orthorhombic hafnium(IV) oxide (HfO2) (Pca21), magnesium–lanthanum defect pair (Mg_Hf–La_Hf), charge 0, spin 1/2, about C1 symmetry, nucleus: Mg with 7 O at 2.00 to 2.46 Å, part of the defect, 2.46 Å from the atom with the most spin
functional: r2SCAN on HSE06 geometries
remark: the electron may be partly the host's own; the isotropic part lacks core polarization
isotropic ²⁵Mg hyperfine coupling a: 0.72 MHz
axial ²⁵Mg hyperfine coupling b (A∥ = a + 2b): -0.21 MHz